DFT results

DFT-PBEsol run on cuprite (dicopper oxide), uniaxially strained by -1.5% along [111] finished: lowest q = 0 optical phonon frequency ν_opt (minus sign if imaginary) = 60.67 cm^-1
DFT-PBE run on GaAlAsSb (space group P3m1), +1.6% uniaxial strain along [0001] finished: lowest q = 0 optical phonon frequency ν_opt (minus sign if imaginary) = 53.98 cm^-1
GFN1-xTB (tight binding) run on HfN8Si5 (space group No. 6) finished: lowest q = 0 optical phonon frequency ν_opt (minus sign if imaginary) = 51.50 cm^-1
Stillinger-Weber (force field) run on Cd2HgS2Se (space group No. 156), biaxially strained by -0.8% in the (0001) plane finished: lowest q = 0 optical phonon frequency ν_opt (minus sign if imaginary) = 54.75 cm^-1
rVV10 run on MoSeTe (space group No. 187), [11-20]–[0001] shear strain: +1.5% finished: lowest q = 0 optical phonon frequency ν_opt (minus sign if imaginary) = 22.89 cm^-1
DFT-PBEsol run on Ag2Pb (space group No. 225) finished: lowest q = 0 optical phonon frequency ν_opt (minus sign if imaginary) = 83.31 cm^-1
PET-OMAD-S (machine-learned potential) run on MgO2Zn (space group No. 123), uniaxially strained by +1% along [100] finished: lowest q = 0 optical phonon frequency ν_opt (minus sign if imaginary) = 188.4 cm^-1
PBE+D3(BJ) run on indium sulphide (space group No. 166), biaxially strained by -0.75% in the (0001) plane finished: lowest q = 0 optical phonon frequency ν_opt (minus sign if imaginary) = -75.61 cm^-1